Computed values

the gas-phase dissociative ionization e⁻ + (SiMeCl2)2 → CH3SiCl2SiCl2CH2 + H⁺ + 2 e⁻ (parent molecule: 1,1,2,2-tetrachloro-1,2-dimethyldisilane) was studied in ωB97M-V//ωB97X-D3(BJ) (remark: not checked against measurements), where its thermochemical threshold energy at 0 K equals 17.80 eV.

Within r2SCAN on r2SCAN+rVV10 geometries, a C atom (in C2H6Ga; bonded to 3 H and Ga; one of 2 alike) of the adsorbed product of the step O-H* + GaMe3 → O-GaMe2* + CH4 on hydroxylated (010) face of beta-Ga₂O₃ bearing 5.8 terminal and 5.8 bridging OH groups per square nanometer (adsorbed at an areal density of 0.73/nm²) (remark: the product may have lower forms) is found to have a Bader charge of C (ground state) of -0.45 e, a Bader charge of C (with the core hole, counting its charge) of -1.23 e, an adsorbate's gain of Bader electrons with the core hole (which overstates the charge transfer) of 0.17 and a range of the initial-state C 1s shifts over the like atoms (highest less lowest) of 0.31 eV.

the conversion of H₂O₂ + Sn(OH)₂(CH₃)(OSn(OH)₂(CH₃)) to Sn(OH)₃(CH₃) + Sn(OH)₂(CH₃)(OOH) in water (undissociated solutes at 1 mol L⁻¹ in pure water, no explicit solvent molecules) was studied in LC-ωPBE-D3(BJ)/SMD//B3LYP-D4 (remark: checked against only a few measurements), where its Gibbs energy of reaction at 25 °C equals -0.4 kJ/mol.

Within rev-vdW-DF2, dissociation of adsorbed MoOCl₄ into MoCl₄* and O* on Si-terminated t-MoSi₂(112) (tetragonal) (remark: this method puts whole depositions too far uphill; the surface itself rearranges) is found to have a reaction energy (each species adsorbed separately) of -0.35 eV.

A Ga atom (bonded to 4 O at 1.82 to 1.87 Å) (the higher in coupling of 2 such) in amorphous phase of In-Ga-Zn-O with 1:2:1 cation stoichiometry (quenched structure 4, no defects) was studied in HSE06 on r2SCAN geometries (remark: such values missed their lab check; a learned potential made the glass), where its quadrupole coupling C_Q of ⁷¹Ga equals 12.1 MHz.

Mg in place of Hf at the 180° domain wall on (010) in polar orthorhombic (Pca21) Hf0.5Zr0.5O2 (with the tetragonal pattern kept and the polar layers in register, cations ordered in planes that alternate along c, charge -2, defect at (0, 0, 0) of the non-polar parent's cell, one defect per 53 Å² of wall, wall moving with oxygen staying in its cation tetrahedron) was studied in r2SCAN+rVV10 (remark: not checked against measurements; the wall slides freely from some places; uncorrected for its images' field, which can attract the wall), where its highest overall climb for the wall to pass the defect (easier direction) equals 0.367 eV and its highest overall climb for the wall to pass the defect (harder direction) equals 0.369 eV.

An O atom (bonded to 3 In and 1 Zn; 3.78 Å from the defect) at interstitial H (charge +1; as a hydroxyl; nearest metals Zn at 2.6 Å, Zn at 2.6 Å, Zn at 2.7 Å, In at 2.9 Å and Ga at 3.1 Å) in amorphous InGaZnO4 (cooled at 270 K/ps) was studied in HSE06 on r2SCAN geometries (remark: such values missed their lab check; a learned potential made the glass), where its quadrupole coupling C_Q of ¹⁷O equals -1.99 MHz.

the reaction BaH₂(g) + e⁻ → BaH⁺(g) + H(g) + 2e⁻ was studied in ωB97M-V//ωB97X-D3(BJ) (remark: not checked against measurements), where its thermochemical threshold energy at 0 K equals 7.21 eV.

An O atom (bonded to 2 Ga and 1 Zn at 1.80 to 1.99 Å) in amorphous Ga-Zn oxide (Ga:Zn = 2:1) (defect-free, quenched sample 2) was studied in HSE06 on r2SCAN geometries (remark: such values missed their lab check; a learned potential made the glass), where its quadrupole coupling C_Q of ¹⁷O equals 6.39 MHz.

Within ωB97M-V//ωB97X-D3(BJ), the gas-phase dissociation MgCl(OMe)⁻ → Mg(OMe)⁻ + Cl (remark: not checked against measurements) is found to have a dissociation energy at 0 K of 4.20 eV.

dissociation of adsorbed SiH₃I into SiH₃* and I* on Si-terminated Mo₃Si(110) was studied in RPBE//rev-vdW-DF2 (remark: not checked against measurements), where its reaction energy (each species adsorbed separately) equals -0.10 eV.

the gas-phase reaction GaCl3(NHMe2) → GaCl3 + HNMe2 was studied in a collision-limit estimate on ωB97M(2)//PBE0-D3(BJ) (remark: not checked against measurements), where its log10 of an upper bound on the high-pressure rate constant in s⁻¹ (200 °C) equals 0.8, its log10 of an upper bound on the high-pressure rate constant in s⁻¹ (300 °C) equals 3.9 and its log10 of an upper bound on the high-pressure rate constant in s⁻¹ (400 °C) equals 6.0.

Within r2SCAN+rVV10, a (100)-cut slab of θ-Al₂O₃ (C2/m) with 6 cationic layers and vacuum on both sides (indexed with a = 11.8 Å, b = 2.9 Å, c = 5.6 Å, slab cell relaxed in plane, per-area values normalized to the as-cut area, no adsorbates) (remark: not checked against measurements) is found to have a mean cation Bader charge in cation layer 1 (counted from the surface, mean of both faces) of 2.50 e, a mean cation Bader charge in cation layer 2 (counted from the surface, mean of both faces) of 2.50 e and a mean cation Bader charge in cation layer 3 (counted from the surface, mean of both faces) of 2.50 e.

Within PBEsol + Boltzmann transport with a constant mean free path, Zr₃Ga₅ (Cmcm) (after r2SCAN structural relaxation, unit cell with b < a < c) (remark: not checked against measurements) is found to have a transverse orbital magnetoresistance Δρ/ρ (averaged over three axes, with field times mean free path at 100 T nm) of 2.9 %, a transverse orbital magnetoresistance Δρ/ρ (averaged over three axes, with field times mean free path at 1000 T nm) of 58 %, a longitudinal orbital magnetoresistance Δρ/ρ (averaged over three axes, with field times mean free path at 100 T nm) of 1.4 % and a longitudinal orbital magnetoresistance Δρ/ρ (averaged over three axes, with field times mean free path at 1000 T nm) of 24 %.

the reaction CH3NH* → CH3N* + H* on Ni/Si-terminated NiSi(111) was studied in rev-vdW-DF2 (remark: this method missed its lab check), where its activation barrier from the adsorbed reactant equals 0.73 eV.

Ag 2-atom cluster on dimerized Si(100)-(2×1) carrying a single H on every dimer atom (lowest total energy among the structures sampled, no cluster-surface reaction) was studied in PBEsol (remark: the same calculation in r2SCAN+rVV10 missed its lab check), where its binding energy per atom against isolated adatoms (positive if bound) equals 0.25 eV, its energy to detach one atom as an isolated adatom equals 0.50 eV, its energy per atom relative to the bulk metal equals 1.33 eV and its binding energy per atom against free atoms (positive if bound) equals 1.75 eV.

Within HISS, Hf replacing Zn, plus added H, near the interface of an amorphous Al₂O₃ layer on amorphous InGaZn₄O₇ (at a depth of 2.3 Å in amorphous InGaZn₄O₇ from interface 1) (remark: one site in one model; the glass itself may hold the carrier; the same calculation in HSE06 missed its lab check) is found to have a transition level above valence band of amorphous InGaZn4O7 (+3/+1) of 2.75 eV.

Within r2SCAN, Cr3Si-type V₃As is found to have a lattice constant a of 4.704 Å. As measured, V3As (Pm-3n) has a = 4.75 Å (A15).

the reaction Ru(C2H5)* + O* → Ru(C2H4)* + OH* on Ru(10-15) was studied in rev-vdW-DF2, where its C-H distance in the transition state (breaking bond) equals 1.42 Å, its H-O distance in the transition state (forming bond) equals 1.29 Å, its magnitude of the transition state's imaginary frequency (rigid slab) equals 1490 cm-1, its net Bader charge on the adsorbate in the transition state equals -0.62 e and its zero-point correction to the forward barrier equals -0.10 eV.

Within RPBE, an O vacancy near the interface of amorphous SiO2 on amorphous InGaZnO4 (model 2) (1.2 Å into the amorphous InGaZnO4 from interface 1, total charge 0, reaction: the O vacancy + H2 → 2 H on its cations) (remark: one path at one site in one model; not checked against measurements) is found to have a forward barrier of 1.02 eV.

Within ωB97M-V//ωB97X-D3(BJ), the gas-phase dissociation GeMe3I⁻ (in loosely held pieces) → GeMe3 + I⁻ (remark: not checked against measurements) is found to have a dissociation energy at 0 K of 0.38 eV.

Within r2SCAN with semicore states, an O atom (bonded to 4 Zn at 1.89 to 2.10 Å) in amorphous phase of In-Ga-Zn-O with 1:1:2 cation stoichiometry (quenched structure 6, no defects) (remark: such values missed their lab check; a learned potential made the glass) is found to have a quadrupole coupling C_Q of ¹⁷O of -2.13 MHz.

The reaction OH* + OctSH → C8H17S* + H2O (OctSH = 1-octanethiol) on methyl-functionalized amorphous SiO₂ (model of SiOCH) with 2.8 Si-CH₃/nm² and 1.4 OH/nm² (lateral cell area: 2.90 nm²) was studied in r2SCAN+rVV10 (remark: one patch of a glass that a learned potential made; the slab may have a lower form), where its Bader charge of the reacting Si atom at the transition state equals 3.27 e, its Bader charge of the reacting O atom at the transition state equals -1.34 e, its Bader charge of the reacting S atom at the transition state equals -0.61 e and its Bader charge of the reacting H atom at the transition state equals 0.53 e.

the elementary step AlF₃* + * → AlF₂* + F* on W(110) was studied in harmonic transition-state theory on r2SCAN+rVV10//rev-vdW-DF2 (remark: the same calculation in rev-vdW-DF2 missed its lab check on barriers), where its log10 of the forward rate constant in s⁻¹ (200 °C) equals 6.3, its log10 of the forward rate constant in s⁻¹ (300 °C) equals 7.5, its log10 of the forward rate constant in s⁻¹ (400 °C) equals 8.2, its log10 of the backward rate constant in s⁻¹ (300 °C, per site at unit coverages) equals 11.1 and its log10 of the reaction probability per collision from the gas (300 °C) equals 0.0.